[r2SCAN] Rb8Ag2WS8 [C2], (110) surface (remark: perhaps lowered by a distortion): surface formation energy = 0.24 J/m²
[r2SCAN] rhombohedral RuFe(022̄1) surface [No. 166]: surface formation energy = 2.51 J/m²
[r2SCAN] Sc2In3Ti6S16 [R3m], (10-11) surface: surface formation energy = 0.51 J/m²
[r2SCAN] orthorhombic NiCrY₂Si₄(111) surface [No. 59]: surface formation energy = 1.53 J/m²